First-principles data

V_As–F pair near the Al2O3/In0.5Ga0.5As(001) heterointerface, cation-terminated substrate, 4.9 Å into the In0.5Ga0.5As from interface 1, its upper cation-terminated (001) face against Al2O3 by DFT-HSE06 (remark: one site in one model; shallow levels aren't counted; includes a wider rearrangement of the stack) → q(EF = E_VBM), In0.5Ga0.5As 2 e, stable defect charge state at EF = EC of In0.5Ga0.5As 0.00 e
a P vacancy with added H near the interface of pseudomorphic In0.5Ga0.5As on InP(001), 2.3 Å into the InP from interface 1 by TASK (remark: one site in one model; shallow levels aren't counted) → q(EF = E_VBM), In0.5Ga0.5As 2 e, stable defect charge state at EF = EC of In0.5Ga0.5As 0.00 e